HSE06 gives Y on Ge's site next to Y on Ge's site in α-quartz GeO2 (P3121) (remark: Y_Ge–Y_Ge(-2) is lower with its parts further apart; Y_Ge–Y_Ge(-2) may not be converged; shallow levels aren't counted) a lowest stable q of -2 e. HSE06 predicts that an oxygen divacancy (V_O–V_O) in theta-Al2O3 (C2/m, #12) (remark: shallow levels aren't counted) has a lowest stable q of -1 e. HSE06 predicts that an Al-site vacancy neighboring F replacing O (V_Al–F_O) in rhombohedral LaAlO3 (remark: a level of F_O–v_Al may be missing; shallow levels aren't counted) has a lowest stable q of -2 e. HSE06 predicts that N replacing O neighboring F replacing O (N_O–F_O) in alpha-quartz SiO2 (P3221, #154) (remark: shallow levels aren't counted) has a lowest stable q of -2 e.